{"formula": "Ba2MgIrO6", "sg": "Fm-3m, no. 225", "xc": "PBE", "remark": "not the ground state", "lattice parameter along the a axis [Å]": 8.176, "density ρ [g/cc]": 7.136, "mean nearest-neighbor separation [Å]": 2.167, "shortest bond length from O to its first coordination sphere [Å]": 1.967, "longest O bond length in the first coordination shell [Å]": 2.121}
{"formula": "WMoAl10", "sg": "P312, no. 149", "case": "under uniaxial strain of +1% in the [1-100] direction", "xc": "PBE", "lattice parameter along the a axis [Å]": 4.946, "c [Å]": 8.870, "density ρ [g/cc]": 4.888, "mean nearest-neighbor separation [Å]": 2.754, "shortest bond length from Mo to its first coordination sphere [Å]": 2.749, "longest Mo bond length in the first coordination shell [Å]": 2.868}
{"formula": "Lu2ScInN4", "sg": "I-4m2", "case": "-0.75% biaxial strain in the (110) plane", "xc": "PBEsol", "lattice parameter along the a axis [Å]": 4.640, "c [Å]": 9.197, "density ρ [g/cc]": 9.489, "mean nearest-neighbor separation [Å]": 2.270, "shortest bond length from Sc to its first coordination sphere [Å]": 2.243, "longest Sc bond length in the first coordination shell [Å]": 2.320}
{"formula": "LiFeZr2F11", "sg": "C2/m, no. 12", "xc": "PBE+U", "lattice parameter along the a axis [Å]": 8.952, "lattice constant b [Å]": 6.743, "c [Å]": 7.924, "β (conventional cell) [°]": 116.9}
{"formula": "Ga2PSb", "sg": "P-4m2, no. 115", "case": "biaxially strained by +2% in the (001) plane", "xc": "PBEsol", "lattice parameter along the a axis [Å]": 4.160, "c [Å]": 5.690, "density ρ [g/cc]": 4.927, "mean nearest-neighbor separation [Å]": 2.481, "shortest bond length from Ga to its first coordination sphere [Å]": 2.439, "longest Ga bond length in the first coordination shell [Å]": 2.607}
{"formula": "Ir5NiZn6B3", "sg": "Cmcm, no. 63", "xc": "PBE", "lattice parameter along the a axis [Å]": 2.827, "lattice constant b [Å]": 26.41, "c [Å]": 10.23}
{"formula": "CuPt-ordered InGaP2", "sg": "R3m", "case": "+2% biaxial strain in the (0001) plane", "xc": "PBE", "lattice parameter along the a axis [Å]": 4.134, "c [Å]": 19.74, "density ρ [g/cc]": 4.203, "mean nearest-neighbor separation [Å]": 2.451, "shortest bond length from Ga to its first coordination sphere [Å]": 2.381, "longest Ga bond length in the first coordination shell [Å]": 2.492}
{"formula": "K2In2V2O7", "sg": "P1, no. 1", "xc": "PBE+U", "lattice parameter along the a axis [Å]": 5.468, "lattice constant b [Å]": 5.470, "c [Å]": 7.254}
{"formula": "wurtzite ZnS", "sg": "P63mc", "case": "+1.5% uniaxial strain along [0001]", "xc": "PBEsol", "lattice parameter along the a axis [Å]": 3.770, "c [Å]": 6.304, "density ρ [g/cc]": 4.171, "mean nearest-neighbor separation [Å]": 2.324, "shortest bond length from Zn to its first coordination sphere [Å]": 2.324, "longest Zn bond length in the first coordination shell [Å]": 2.338, "expt.": "unstrained ZnS (wurtzite 2H, P63mc): density = 4.089 g/cm³ (X-ray density); unstrained ZnS (wurtzite, P63mc): a = 3.814, c = 6.258 Å (metastable phase, stable above 1020 C)"}
{"formula": "MgCdZn2O4", "sg": "Pm, no. 6", "case": "biaxially strained by -1.6% in the (001) plane", "xc": "PBE", "lattice parameter along the a axis [Å]": 5.340, "lattice constant b [Å]": 3.308, "c [Å]": 5.983, "density ρ [g/cc]": 5.207, "mean nearest-neighbor separation [Å]": 2.011, "shortest bond length from Zn to its first coordination sphere [Å]": 1.955}
{"formula": "YSc2In3N6", "sg": "C2/m, no. 12", "xc": "PBEsol", "lattice parameter along the a axis [Å]": 10.38, "lattice constant b [Å]": 4.639, "c [Å]": 6.558, "density ρ [g/cc]": 6.742, "mean nearest-neighbor separation [Å]": 2.262, "β (conventional cell) [°]": 108.8}
{"formula": "Pt2GeSi", "sg": "Pmn2_1, no. 31", "xc": "PBE", "lattice parameter along the a axis [Å]": 3.655, "lattice constant b [Å]": 5.801, "c [Å]": 6.082, "density ρ [g/cc]": 12.64, "mean nearest-neighbor separation [Å]": 2.480, "shortest bond length from Ge to its first coordination sphere [Å]": 2.523}
{"formula": "PtNi3Si4", "sg": "Pm, no. 6", "case": "biaxially strained by -0.5% in the (100) plane", "xc": "PBE", "lattice parameter along the a axis [Å]": 5.301, "lattice constant b [Å]": 3.415, "c [Å]": 5.725, "density ρ [g/cc]": 7.746, "mean nearest-neighbor separation [Å]": 2.319, "shortest bond length from Ni to its first coordination sphere [Å]": 2.260}
{"formula": "Cs3CoBr5", "sg": "I4/mcm", "case": "-1% biaxial strain in the (001) plane", "xc": "PBE", "lattice parameter along the a axis [Å]": 9.794, "c [Å]": 15.45, "density ρ [g/cc]": 3.842, "mean nearest-neighbor separation [Å]": 2.981, "shortest bond length from Co to its first coordination sphere [Å]": 2.400, "longest Co bond length in the first coordination shell [Å]": 2.400, "expt.": "unstrained Cs3CoBr5 (tetragonal, I4/mcm): a = 9.62, c = 15.16 Å"}
{"formula": "hcp Ir", "xc": "PBE", "lattice parameter along the a axis [Å]": 2.749, "c [Å]": 4.456, "density ρ [g/cc]": 21.89, "mean nearest-neighbor separation [Å]": 2.736, "shortest bond length from Ir to its first coordination sphere [Å]": 2.736, "longest Ir bond length in the first coordination shell [Å]": 2.749, "expt.": "Ir (Fm-3m): density = 22.5 g/cm³ (given as specific gravity)"}
{"formula": "VFeP2O8", "sg": "P2_1/m, no. 11", "xc": "PBE+U", "lattice parameter along the a axis [Å]": 4.908, "lattice constant b [Å]": 5.901, "c [Å]": 10.04, "β (conventional cell) [°]": 90.30}